{"compound": "one F atom replacing one O atom in amorphous In-Ga-Zn oxide (In:Ga:Zn atomic ratio 1:3:2)", "system": "EF = E_CBM, μ referenced to ½F2 and ½O2", "method": "DD-PBE0", "remark": "a learned potential made the glass; not checked against measurements; some of its traps are shallow in r2SCAN, and may ionise in a larger cell", "std. dev. of formation energy over sites, q = -1 [eV]": 0.47}
{"compound": "gas-phase reaction Si(CH3)3(NHSi(CH3)3) + SiF(OH)(OSiH3)2 → Si(CH3)3(OSiF(OSiH3)2) + Si(CH3)3(NH2)", "system": "second reactant: a molecular model of a silanol beside a fluoride; surface modeled: silica", "method": "r²SCAN-D4//ωB97X-D3(BJ)", "remark": "not checked against measurements", "ΔH of reaction at 298 K [kJ mol⁻¹]": -61.6}
{"compound": "reaction [Pt(OH)2(H2O)2](aq) ⇌ [Pt(OH)3(H2O)]⁻(aq) + H⁺(aq)", "method": "LC-ωPBE-D3(BJ)/SMD//B3LYP-D4 with no outer waters and a literature proton hydration energy", "remark": "the same calculation in ωB97M-V/SMD missed its lab check; the method's mean absolute error on like measurements is 4.1 log units", "−log Ka at 25 °C": 10.3}
{"compound": "amorphous indium gallium zinc oxide with an atomic ratio of In:Ga:Zn = 2:3:1", "system": "O atom (neighbours Ga at 1.87 Å (which has 3 O), Ga at 1.89 Å (4 O), Ga at 1.91 Å (4 O); 3.02 Å from the defect) at an O vacancy (charge +1; the missing O was bonded to 1 In and 2 Ga; nearest metals Ga at 1.7 Å, In at 2.1 Å, Ga at 2.6 Å, Ga at 2.6 Å and Ga at 3.4 Å)", "method": "LAK on r²SCAN geometries", "remark": "not checked against measurements; a learned potential made the glass; this form is never the stable one in HSE06", "A_iso(¹⁷O) [MHz]": -60.8, "smallest-magnitude principal value of the ¹⁷O hyperfine tensor [MHz]": -54.0, "intermediate-magnitude principal component of the oxygen-17 hyperfine interaction [MHz]": -54.2, "principal value of A(¹⁷O) with the largest magnitude [MHz]": -74.2}
{"compound": "interstitial oxygen in amorphous indium gallium zinc oxide (In:Ga:Zn = 1:1:4)", "system": "at a site where it rests at charge 0 as a peroxide ion, with O bonded to Zn at 2.03 Å, Zn at 2.10 Å, Zn at 2.11 Å, and O bonded to Zn at 1.96 Å, In at 2.26 Å, Fermi level at the conduction band minimum, against ½O2", "method": "DD-PBE0", "remark": "a learned potential made the glass; not checked against measurements, and a related check on crystals missed; a single hole may be bound too weakly; one site in one model", "ΔEf (charge -1) [eV]": -0.02}
{"compound": "otherwise hydrogen-terminated 4H-SiC(11-20) surface", "system": "band of the antisymmetric deformation of SiH3 bonded to C (the higher in wavenumber of 2 such; one mode per cell) at the reacting site after the step SiH4(g) → SiH3* + H* (at two bonded surface atoms (bare Si and bare C)), computational cell 1.1 nm² in area", "method": "DFT-PBEsol", "remark": "not checked against measurements; the product may have lower forms", "out-of-plane IR intensity per cell [km/mol]": 0.5}
{"compound": "amorphous HfO2 with 6.7 OH/nm²", "system": "tetrakis(dimethylamido)hafnium adsorbed on a full inhibitor layer of (diethylamino)trimethylsilane (bound by SiMe3(NEt2) + H* → SiC3H9* + C4H11N; 2.5 per nm²), less one molecule per cell,, 1.19 nm² of surface per supercell", "method": "rev-vdW-DF2//r²SCAN+rVV10", "remark": "not checked against measurements; one patch of a glass that a learned potential made", "adsorption energy for molecular (undissociated) adsorption, negative if favourable [eV]": -0.90}
{"compound": "aqueous Si–N bond cleavage in Si(NHSiH3)(OH)2-NHSiH3 (Si3N4 cluster model) by H2O with the assistance of H3PO4", "system": "3 extra explicit H2O, [etchant] = 1 M, associative pathway", "method": "LC-ωPBE-D3(BJ)/SMD//B3LYP-D4", "remark": "this method missed its lab check", "Gibbs free energy of association of the separated reactants into the reactant complex at 25 °C [kJ mol⁻¹]": 20.1, "free energy of the Si–O bond-forming transition state TS1 relative to the isolated reactants at 25 °C [kJ mol⁻¹]": 50.4, "free energy of intermediate 1 (adduct) at 25 °C with respect to the separated reactants [kJ mol⁻¹]": 32.8, "Gibbs free energy of the second intermediate (adduct) relative to the separated reactants at 25 °C [kJ mol⁻¹]": 26.7, "free energy of the third activated complex (H transfer) relative to the sum of the individual reactant free energies at 25 °C [kJ mol⁻¹]": 30.7, "relative free energy ΔG of the adduct INT3 at 25 °C with the separated reactants as reference [kJ mol⁻¹]": 3.2}
{"compound": "Si(111) slab with every first-layer Si singly terminated by F", "system": "surface F atom (bonded to Si, and to Hf of the adsorbate; level with the adsorbate-free surface's top heavy atom) beside reacted HfCl4 (split into Cl3FHf (with F from the slab, on F) and Cl (on Si)), adsorbed at an areal density of 0.87/nm²", "method": "HSE06 ΔSCF on r²SCAN+rVV10 geometries", "remark": "its lab check passed, but had no case like this; an idealized termination; other products may be lower", "F 1s binding energy (referenced to the vacuum level of the adsorbate-free surface, calibrated to one measured line) [eV]": 692.49}
{"compound": "CaF2", "space_group": "Fm-3m", "system": "slip by [100] on (001), between atomic planes 1.36 Å apart", "method": "DFT (r2SCAN)", "remark": "not checked against measurements", "unstable SFE with out-of-plane relaxation only [mJ/m²]": 942, "fractional slip displacement at the energy maximum, relaxed only along the plane normal": 0.35, "ideal shear strength (atoms relaxed only normal to the slip plane) [GPa]": 8.67}
{"compound": "a 6-atom Rh cluster on Ru(0001)", "system": "lowest form found, unreacted with the surface", "method": "RPBE", "remark": "the same calculation in r2SCAN+rVV10 missed its lab check; a larger cell may hold a lower, longer shape", "fragmentation energy, N → 4 + 2 atoms, both fragments adsorbed [eV]": 1.07}
{"compound": "amorphous SiO2 with a surface OH density of 4.1 nm⁻²", "system": "reaction O-H* + SiH3(NiPr2) → O-SiH2(NiPr2)* + H2 (first ligand exchange), simulation box cross-sectional area: 1.45 nm2", "method": "RPBE//r²SCAN+rVV10", "remark": "r2SCAN+rVV10 missed its lab check on barriers; one patch of a glass that a learned potential made", "energy barrier relative to the adsorbed reactants [eV]": 1.59, "energy of the transition state with respect to the infinitely separated reactants [eV]": 1.71, "reverse barrier from the adsorbed products [eV]": 2.03}